Computed values

VNa$_3$As$_2$Cl$_2$ [Fmm2], pressure: 0.5 GPa
functional: AM05
remark: doubtful
electron effective mass: 2.44 m_e

NbAsP [Cm]
functional: PBEsol
shortest Nb–neighbor distance in the first coordination shell: 2.554 Å
longest Nb bond length in the first coordination shell: 3.307 Å

LuYAl2O6 [R32]
functional: MS2
hole conductivity effective mass (directional harmonic mean): 0.905 m_e

LaPdAl$_3$ intermetallic [I4mm]
functional: PET-MAD-S 1.6 (machine-learned potential)
formation energy: -0.8 eV atom⁻¹